bare Cu(111), reaction HfCl4 → HfCl3* + Cl* at a full inhibitor layer of CF3C2H4SH (bound by CF3C2H4SH → C3H4SF3* + ½ H2; 6.1 per nm²), less one molecule per cell,, 1.48 nm² cell / optB88-vdW//r²SCAN+rVV10 (remark: not checked against measurements; the inhibitors move aside, over an unknown barrier; the reference layer relaxed to a lower form; the top may be a constrained point on the way into the layer) / apparent activation energy relative to the separated reactants 1.32 eV / reaction barrier from the adsorbed state 1.89 eV / change in transition-state energy on inhibition, inhibited minus uninhibited, most favourable site on each surface 2.03 eV
clean (0001) facet of Ru, reaction Hf(NMe2)4 → Hf(NMe2)3* + NMe2* (Hf(NMe2)4 = tetrakis(dimethylamido)hafnium) at a full inhibitor layer of 1-octanethiol (bound by OctSH → C8H17S* + ½ H2; 5.7 per nm²), 1.57 nm² cell, gas at 10 Pa / transition-state theory on r²SCAN+rVV10 (remark: not checked against measurements; from a constrained structure, not a true saddle; the final products' energy is unknown; with estimated vibrations) / log10(r_net / s⁻¹) per site at 150 °C, competing reactions neglected -115.6 / log10(r_net / s⁻¹) per site at 250 °C, competing reactions neglected -94.8 / log10(r_net / s⁻¹) per site at 350 °C, competing reactions neglected -80.6
hydroxylated monoclinic ZrO2(-111), with 4.5 bridging OH per nm², carrying the product of O-H* + MoCp2H2 → O-MoH2(C5H5)* + CpH, reaction MoH2(C5H5)* + H2 → MoH3(C5H5)* + H* (with that H on an atom that held the fragment), 1.33 nm² cell, gas at 10 Pa / transition-state theory on rev-vdW-DF2//r²SCAN+rVV10 (remark: not checked against measurements; a higher saddle may lie on the way; an unconfirmed saddle; from a constrained structure, not a true saddle; the product can fall back, so it assumes a further step that takes 1 s) / log10(r_net / s⁻¹) per site at 150 °C, competing reactions neglected -7.0 / log10(r_net / s⁻¹) per site at 250 °C, competing reactions neglected -7.6 / log10(r_net / s⁻¹) per site at 350 °C, competing reactions neglected -8.1 / log10(r_net / s⁻¹) per site at 450 °C, competing reactions neglected -8.4
Si(100)-(2×1), with one H on each dimer atom, carrying the product of Si-H* + Ru(tmm)(CO)3 → Si-Ru(CO)3(tmm·H)*, H2 adsorbed, 1.18 nm² cell, gas at 10 Pa / transition-state theory on optB88-vdW//r²SCAN+rVV10 (remark: not checked against measurements; the precursor's own reaction is doubtful) / log10 θ_eq of the intact molecule at 250 °C, neglecting reactions -7.0